Simulation summary

MgZn₃Te₃Se (#38)
functional: AK13
mean electron mass: 0.21 electron masses

Pb₂Zn₄S₅Se (#160)
functional: r2SCAN+rVV10
mean electron mass: 0.73 electron masses

IrSnS (iridium tin sulfide) (#14)
functional: SOGGA11
mean electron mass: 1.61 electron masses

Sn₂PtS₃Se₃ (#156)
functional: HSE06+D3(BJ)
mean electron mass: 0.38 electron masses

Sr₂ZnBiAs (strontium zinc bismuth arsenide) (#36)
functional: r2SCAN
mean electron mass: 0.54 electron masses

P2S (P21/m)
functional: BEEF-vdW
mean electron mass: 0.34 electron masses

Zn₅CdTe₆ (zinc cadmium telluride) (#157)
functional: r2SCAN
mean electron mass: 0.11 electron masses

KNaZn2P2 (P4mm)
functional: LDA
mean electron mass: 0.24 electron masses

AcZn2VN4 (I-42m)
functional: PBEsol
mean electron mass: 0.87 electron masses

MgZnO₂ (magnesium zinc oxide) (#160), (0001) in-plane biaxial strain of -2%
functional: PBEsol
mean electron mass: 0.25 electron masses

Cs₂OsO₂Cl₄ (#12)
functional: HSE06
remark: doubtful
mean electron mass: 5.50 electron masses

LiSbAs₂ (#122)
functional: HISS
mean electron mass: 0.53 electron masses

InAl₂GaPSb₃ (#8)
functional: HSE06
mean electron mass: 0.16 electron masses

ZnScAsSe (#160)
functional: MVS
mean electron mass: 1.03 electron masses

ScTl2InCl6 (R3)
functional: PBEsol
mean electron mass: 1.30 electron masses

Ba₃Ga₂O₆ (barium gallium oxide) (#139)
functional: PBEsol
mean electron mass: 0.34 electron masses

PtNi₃O₆ (platinum nickel oxide) (#146)
functional: r2SCAN+rVV10
mean electron mass: 2.35 electron masses

Na₄AuCl₃ (sodium gold chloride) (#221)
functional: r2SCAN
mean electron mass: 0.49 electron masses

MgCdZnSeS₂ (#5)
functional: r2SCAN
mean electron mass: 0.19 electron masses

Li₂MgZnSb₂ (lithium magnesium zinc antimonide) (#115)
functional: BLYP
mean electron mass: 0.07 electron masses

YInS2 (R-3m)
functional: HSE06
mean electron mass: 0.91 electron masses

PbZnSe₂ (lead zinc selenide) (#160)
functional: rVV10
mean electron mass: 0.23 electron masses

HgZnSeTe (#9)
functional: HSE06
mean electron mass: 0.07 electron masses

InGa4As5 (I-4m2)
functional: r2SCAN
mean electron mass: 0.04 electron masses